Compound  Symmetry  Case  Theory  Remark  Result
the gas-phase silylation WBr5 + Si2H6 → W(SiH3)Br4 + SiH3Br  -  -  ωB97M-V//ωB97X-D3(BJ)  not checked against measurements; strong spin-orbit coupling is left out  enthalpy change of the reaction at 298 K -29.3 kJ/mol; Δ<sub>r</sub>G(100 °C, 1 bar) -32.0 kJ/mol; Δ<sub>r</sub>G(200 °C, 1 bar) -32.3 kJ/mol; Δ<sub>r</sub>G(300 °C, 1 bar) -32.4 kJ/mol; Δ<sub>r</sub>G(400 °C, 1 bar) -32.5 kJ/mol
breakup of the free negative ion AsCl<sub>2</sub>⁻ into AsCl and Cl⁻ fragments  -  -  ωB97M-V//ωB97X-D3(BJ)  not checked against measurements; a ground state's spin is unsure  0 K dissociation energy 1.35 eV
unimolecular decomposition of CH<sub>2</sub>(SiCl<sub>3</sub>)<sub>2</sub>(g) to SiCl<sub>3</sub>CH<sub>2</sub>SiCl<sub>2</sub>(g) and Cl(g)  -  parent molecule: bis(trichlorosilyl)methane  CCSD(T)//ωB97X-D3(BJ)  not checked against measurements  bond dissociation energy D_0 4.78 eV
α-cristobalite SiO<sub>2</sub>(101) surface with 4.9 Si-H groups per nm²  -  reaction Si-H* + MoCl5 → Si-Cl* + MoHCl4, 1.63 nm² surface unit cell  rev-vdW-DF2//r²SCAN+rVV10  not checked against measurements  reaction energy from the separated reactants to the adsorbed products -0.49 eV; reaction energy including product desorption, relative to the separated reactants -0.18 eV; reaction energy for desorption of the gaseous product 0.31 eV
amorphous Ga-Zn oxide (Ga:Zn = 1:1)  -  O atom (bonded to 1 Ga and 3 Zn; 2.68 Å from the defect) at an O vacancy holding one H (charge -1; as H on metal; the missing O was bonded to 3 Ga; nearest metals Ga at 1.8 Å, Ga at 1.9 Å, Ga at 2.3 Å, Zn at 3.1 Å and Zn at 3.2 Å)  r²SCAN  such values missed their lab check; a learned potential made the glass; metals trap two of the electrons, and in HSE06 such forms are almost never as stable as charge +1  ¹⁷O quadrupolar coupling constant C_Q 2.49 MHz; electric field gradient asymmetry parameter 0.69
gaseous GeCpMe3  -  name: (cyclopentadienyl)trimethylgermane  binary-encounter-Bethe (BEB) theory on Hartree-Fock orbitals with an ωB97M-V threshold  not checked against measurements  peak total electron-impact ionisation cross-section 23.2 Å²; peak position of the electron-impact ionization cross section 72 eV
gas-phase reaction HfI4 + B(OH)(OSiH3)2 → Hf(OB(OSiH3)2)I3 + HI  -  second reactant: a molecular model of boron's hydroxyl; surface modeled: silica  transition-state theory with Eckart tunneling on PW6B95-D3(BJ)//ωB97X-D3(BJ)  not checked against measurements; another of the model's groups binds in the highest saddle, which may lie too low  log10 rate constant (cm3 molecule-1 s-1, 100 °C, high-P limit) -16.3; log10 rate constant (cm3 molecule-1 s-1, 200 °C, high-P limit) -16.2; log10 rate constant (cm3 molecule-1 s-1, 300 °C, high-P limit) -16.1; log10 rate constant (cm3 molecule-1 s-1, 400 °C, high-P limit) -15.9
MoSi<sub>2</sub>  I4/mmm  randomly distributed substitutional P on Si sites, 5.8 defects per 100 lattice sites, i.e. 9% of the Si sublattice  r²SCAN on PBEsol geometries  -  density of states at the Fermi level 0.15 states/(eV atom)
Ruddlesden-Popper-type Sr<sub>3</sub>Zr<sub>2</sub>O<sub>7</sub>  -  (001) film at 0% biaxial strain, space group Cmc21, the ideal Ruddlesden-Popper cell's axes a ≤ b  r²SCAN+rVV10  not checked against measurements  average a-axis polar displacement of zirconium atoms 0.016 Å; average polar shift of Zr in the b direction 0.016 Å; c component of the average Zr polar displacement 0.000 Å; ionic polarization calculated from formal charges 5.5 μC cm⁻²
dissociative electron attachment to gas-phase RhI(CO)<sub>3</sub> yielding I⁻ and Rh(CO)<sub>3</sub>  -  -  CCSD(T)//ωB97X-D3(BJ)  not checked against measurements  minimum energy thermochemically required for the reaction at 0 K -0.18 eV
gas-phase dissociation MoO2Cl(NEt2)⁺ → MoO2(NEt2) + Cl⁺  -  -  ωB97M-V//ωB97X-D3(BJ)  not checked against measurements; the ion is at best metastable  0 K dissociation energy 8.45 eV
amorphous In-Ga-Zn oxide (In:Ga:Zn = 1:1:2)  -  O atom (bonded to 1 In, 1 Ga and 2 Zn at 1.88 to 2.31 Å), defect-free, quenched sample 6  LAK on r²SCAN geometries  such values missed their lab check; a learned potential made the glass; the sign means little, as η is near 1  ¹⁷O quadrupolar coupling constant C_Q -1.70 MHz
amorphous SiBCN (hydrogen content 8 at.%, cell composition Si<sub>28</sub>B<sub>24</sub>N<sub>54</sub>C<sub>8</sub>H<sub>10</sub>)  -  reaction Si-C + NH3 → Si-NH2 + H-C of one molecule with one Si-C bond, one typical bond, r = 1.88 Å, θ(Si–C–X) = 77°/99°/115°, nearest neighbors of attacked Si: 3 N and 1 C, of leaving C: 1 B and 3 Si  r²SCAN+rVV10  barely checked against measurements; the glass is a bond-switching model; other bonds change too; this glass's gap and easiest reactions may be those of defects; probably about 0.2 eV too low, to judge by coupled cluster on molecules; the highest of 2 saddles; the H passes by way of another atom; includes the molecule's move from another atom, where it may react more easily; a higher saddle may lie on the way; the search may have missed a lower form  E<sub>TS</sub> − E(lowest state of the molecule beside the bond) 3.82 eV
niobium-doped 2H-WSe<sub>2</sub> (P63/mmc) at a doping concentration of 2.0×10²¹ cm⁻³ (12.5% of W sites)  -  layered bulk, neutral dopants in a periodic supercell, undoped r2SCAN+rVV10 lattice parameters, without SOC  TASK on r²SCAN+rVV10 geometries  the same calculation in HSE06 missed its lab check  calculated band gap change of the undoped host at the same hole concentration in a jellium background 0.008 eV
proton bound to O at the 180° domain wall on (100) in tetragonal BaTiO3  -  under SrTiO<sub>3</sub> epitaxial constraint on a and b, charge state +1, defect at (0.5, 0, 0.5) in paraelectric-cell coordinates, wall area per defect 65 Å², wall advancing as a flat plane  HSE06 on r²SCAN+rVV10 geometries  not checked against measurements; may not be converged with the cell's length  domain-wall propagation barrier in the absence of the defect, at equal wall area 0.413 eV
gaseous Ir(iPr-amd)(CO)2  -  name: dicarbonyl(N,N'-diisopropylacetamidinato)iridium  ωB97X-D3(BJ)  -  Ir partial atomic charge (Hirshfeld) 0.07 e; Hirshfeld charge on the N,N'-diisopropylacetamidinato ligand -0.01 e; Hirshfeld group charge per coordinated carbonyl -0.03 e
Ta3N5  Cmcm  Si on Ta's site, on the 8f site with 6 N neighbours at a mean 2.09 Å, with the pure elements as reservoirs  r²SCAN with HSE06 band edges  not checked against measurements  defect formation energy with E<sub>F</sub> halfway between the VBM and CBM 2.99 eV; ground-state defect charge for E<sub>F</sub> − E<sub>V</sub> = E<sub>g</sub>/2 -1 e
Si(100)-(2×1), with one H on each dimer atom  -  etch step (*Si)SiF3 + HF(g) → *SiH + SiF4(g) (HF breaking the last Si-Si back bond; once the site has reacted with 2 HF), 1.18 nm² cell  RPBE//r²SCAN+rVV10  r2SCAN+rVV10 missed its lab check on barriers  forward activation barrier starting from the adsorbed reactant 1.54 eV; E<sub>TS</sub> relative to the separated reactants 1.61 eV; activation energy of the reverse reaction, measured from the adsorbed products 3.20 eV; overall barrier including desorption (largest rise from any state to a later one) 1.61 eV
formation of the CO⁺/CoH(CO)<sub>2</sub>⁻ ion pair in electron collisions with free CoH(CO)<sub>3</sub> molecules  -  -  PBE0-D3(BJ)//ωB97X-D3(BJ)  not checked against measurements; the double hybrid and the other functionals disagree  minimum energy thermochemically required for the reaction at 0 K 14.05 eV
dissociation of SiClI<sub>2</sub>⁻ into SiClI⁻ and I in the gas phase  -  -  ωB97M-V//ωB97X-D3(BJ)  not checked against measurements  0 K dissociation energy 3.14 eV
Si/IrAl(110), CsCl-type substrate, one adsorbed Si atom per cell  -  lateral cell area of 101 Å²  r²SCAN + Boltzmann transport  this method missed its lab check on pure metals; a wider cell would probably scatter more  surface diffuseness 1 − p (0 = fully specular) 0.315; direction-averaged (ρ − ρ<sub>bulk</sub>)·d per surface of a thick film 13.68 μΩ cm nm; resistivity size-effect coefficient per surface, Δρ × t, thick-film limit, transport along [001] 7.84 μΩ cm nm; resistivity size-effect coefficient per surface, Δρ × t, thick-film limit, transport along [1-10] 19.32 μΩ cm nm; effective diffuse-scattering area per defect 6.7 Å²; ρt (defective) − ρt (clean), scaled to an areal defect density of 1 nm⁻² 2.93 μΩ cm nm
the reaction Rh(C2H4)2(acac)(g) → Rh(s) + 2 C2H4(g) + 3/2 C2H2(g) + 2 CO(g) + 2 H2(g)  -  acac: acetylacetonate  CCSD(T) with measured sublimation enthalpies  -  enthalpy of reaction at 298 K 4.93 eV
monoclinic ZrO2  P21/c  interstitial Cu  G₀W₀@r²SCAN + r²SCAN relaxation energies  a lower state may be missing; less sure for a partly filled d or f shell; the host's gap may be too narrow; not converged with the cell's size; not checked against measurements  (+3/+2) defect level above the top of the valence band 0.93 eV; (+2/+1) defect level above the top of the valence band 2.42 eV
amorphous InGaZnO<sub>4</sub> (a-InGaZnO<sub>4</sub>)  -  Zn atom (bonded to 4 O; to 5 O without the defect; 3.99 Å from the defect) at interstitial H (charge -1; as H on metal; nearest metals Ga at 1.6 Å, Zn at 1.8 Å, Zn at 2.9 Å, Zn at 3.2 Å and Zn at 3.3 Å)  LAK on r²SCAN geometries  such values missed their lab check; a learned potential made the glass; the structure isn't a minimum in HSE06; usually not the lowest form at this charge  ⁶⁷Zn quadrupolar coupling constant C_Q 19.9 MHz